Simulation summary

## Np2NiIr3 in R-3m
r2SCAN results
net magnetic moment μ: 1.22 μB/atom

## YV3O9 in C2221
r2SCAN results
net magnetic moment μ: 0.00 μB/atom

## Mg<sub>3</sub>Pt<sub>3</sub>Zn<sub>2</sub> intermetallic in Immm, orthorhombic
r2SCAN results
net magnetic moment μ: 0.00 μB/atom

## cesium sodium telluride (CsNaTe) in P4/nmm, tetragonal
r2SCAN+rVV10 results
net magnetic moment μ: 0.00 μB/atom

## barium platinum oxide (Ba<sub>8</sub>PtO<sub>2</sub>) in C2/m, monoclinic
r2SCAN results
remark: the magnetic order is undecided
net magnetic moment μ: 0.05 μB/atom

## Sr<sub>16</sub>Al<sub>24</sub>AsO<sub>48</sub>Se<sub>3</sub> in F-43m, cubic
r2SCAN results
remark: the magnetic order is undecided
net magnetic moment μ: 0.01 μB/atom

## L-antimony(III) oxyfluoride in Pnma, orthorhombic
HSE06+D3 results
net magnetic moment μ: 0.00 μB/atom

## YAg<sub>16</sub>Ga<sub>8</sub>Al<sub>7</sub>Te<sub>32</sub> in I-4, tetragonal
r2SCAN+rVV10 results
net magnetic moment μ: 0.00 μB/atom

## magnesium zinc sulfide (Mg<sub>2</sub>ZnS<sub>3</sub>) in Cc, monoclinic
HSE06 results
net magnetic moment μ: 0.00 μB/atom

## Y<sub>3</sub>SCl<sub>3</sub> in R-3, rhombohedral
r2SCAN+rVV10 results
remark: the magnetic order is undecided
net magnetic moment μ: 0.00 μB/atom

## rubidium tetraperoxoniobate in I-42m, tetragonal
r2SCAN+rVV10 results
net magnetic moment μ: 0.00 μB/atom

## Co<sub>3</sub>Pd<sub>5</sub> intermetallic in Cmmm, orthorhombic
r2SCAN results
net magnetic moment μ: 0.96 μB/atom

## CaGa intermetallic in Cmcm, orthorhombic
r2SCAN results
net magnetic moment μ: 0.00 μB/atom

## niobium vanadium oxide (NbVO<sub>4</sub>) in P2<sub>1</sub>/c, monoclinic
r2SCAN+U results
net magnetic moment μ: 0.00 μB/atom

## bismuth nickel titanium oxide (Bi<sub>16</sub>Ni<sub>7</sub>TiO<sub>48</sub>) in C2/m, monoclinic
r2SCAN+U results
remark: the magnetic order is undecided
net magnetic moment μ: 0.03 μB/atom

## MgMnO(PO<sub>4</sub>) in Cc, monoclinic
r2SCAN+U results
net magnetic moment μ: 0.00 μB/atom

## CaPd<sub>3</sub>Sn<sub>2</sub> intermetallic in C2/m, monoclinic
r2SCAN results
net magnetic moment μ: 0.00 μB/atom

## Hf<sub>6</sub>OsBi<sub>2</sub> intermetallic in P-62m, hexagonal
r2SCAN results
net magnetic moment μ: 0.00 μB/atom

## MnSeO3 in P21/c
r2SCAN+U results
net magnetic moment μ: 0.00 μB/atom

## SrLaAuS3 in Cmcm
r2SCAN+rVV10 results
net magnetic moment μ: 0.00 μB/atom

## tantalum selenide (TaSe) in P-6m2, hexagonal
r2SCAN results
net magnetic moment μ: 0.00 μB/atom

## LaZn<sub>4</sub> intermetallic in Cmcm, orthorhombic
r2SCAN results
net magnetic moment μ: 0.00 μB/atom

## tetragonal HoCu2Si2 in No. 139
r2SCAN results
remark: 4f moments left out
net magnetic moment μ: 0.00 μB/atom

## Zn2BeO3 in Imm2
HSE06 results
net magnetic moment μ: 0.00 μB/atom

## copper cadmium antimonide (CuCdSb) in F-43m, cubic
r2SCAN results
net magnetic moment μ: 0.00 μB/atom

## YSeI in Pmmn, orthorhombic
r2SCAN+rVV10 results
net magnetic moment μ: 0.00 μB/atom

## thallium bismuth oxide (TlBiO<sub>3</sub>) in Pna2<sub>1</sub>, orthorhombic
rev-vdW-DF2 results
net magnetic moment μ: 0.00 μB/atom

## thorium tungsten germanide (ThWGe<sub>2</sub>) in Pnma, orthorhombic
r2SCAN+rVV10 results
net magnetic moment μ: 0.00 μB/atom

## calcium lanthanum aluminum oxide (CaLaAlO<sub>4</sub>) in I4mm, tetragonal
HSEsol results
net magnetic moment μ: 0.00 μB/atom

## magnesium molybdenum oxide (Mg<sub>4</sub>Mo<sub>2</sub>O<sub>9</sub>) in P-3c1, trigonal
HSE06 results
net magnetic moment μ: 0.00 μB/atom

## Pd4Cu5Al in P4/mmm
r2SCAN results
net magnetic moment μ: 0.00 μB/atom

## Co3Ru4 in R-3m
r2SCAN results
net magnetic moment μ: 1.70 μB/atom